Simulation summary

We ran LDA on a (110)-oriented W surface (Pm3̄n) (15.1 Å film) (remark: doubtful: it includes the strain energy of another functional's geometry) and found that its γ_surf is 4.2 J m-2. Measurements on W (Im-3m) find a mean surface energy of 2.9 J/m². We ran PBEsol on Cd₂Hg₂STe₃ (R3m) and found that its cell volume per atom is 32 Å³/atom. When F substituting for O in H4CrO2Cl2 (C2/m) (1 in 6) is calculated with PBEsol (remark: not the ground state; doubtful: the cell's symmetry or starting geometry may have kept it from a lower structure), the maximum atom-resolved spin moment is 3.517 Bohr magnetons. When V_As⁰ (site 1 of 2) in RbKPb₂As₂ (P3m1) (24-atom cell) is calculated with HSE06, the calculated largest gap near EF is 0.413 eV and the calculated energy gap between occupied and unoccupied states is 0.000 eV. When a (110)-oriented Bi₂Pd surface (Fm3̄m) (11.9 Å film) is calculated with LDA, the density of states within about 0.2 eV of the Fermi energy is 0.394 states/eV per atom. We ran HSE06 on a (100)-oriented In₄GaP₄As surface (I4̄m2) (6.2 Å film) (remark: doubtful: it includes the strain energy of another functional's geometry) and found that its γ_surf is 0.7 J m-2. We ran r2SCAN on the (110) surface of SrV2O6 (C2/m) (13.4 Å film) (remark: doubtful: the cells may differ in a second way, such as a distortion that only some of them made, so their differences needn't come from the stated change) and found that its CBM depth below vacuum is 4.2 eV. We ran TPSS on Ni_Al (6-fold site) in andalusite (Al₂SiO₅) (1 in 8) (remark: doubtful: it includes the strain energy of another functional's geometry) and found that its energy of substitution is 6.3 eV. When WRu₂Zn (P4/mmm) is calculated with r2SCAN, the density of states within about 0.2 eV of the Fermi energy is 0.481 states/eV per atom and the average Fermi velocity is 4.065 10⁵ m/s. When the (101) surface of Au5Ag4Zn (P4/mmm) (11.4 Å film) is calculated with r2SCAN, the vacuum work function is 4.6 eV. When a (101)-oriented InGa₂Te₄ surface (I4̄2m) (16.3 Å film) is calculated with AM05, the vacuum work function is 4.9 eV. When a (010)-oriented ScAgTe₂O₈ surface (Cmmm) (3.6 Å film) is calculated with HSEsol, the calculated E_gap is 1.2 eV.